DFT results

aqueous cleavage of the Si-O bond of Si(OH)3-OB(OH)3⁻ (a cluster model of borosilicate glass) by HF with H3PO4, 3 further explicit waters, etchant at 1 mol/L, its parts already together, an alternative to the lowest path found, associative path; LC-ωPBE-D3(BJ)/SMD//B3LYP-D4 (remark: this method missed its lab check); effective activation Gibbs energy at 25 °C (maximum rise above the lowest preceding minimum, reactants included) 59.4 kJ mol⁻¹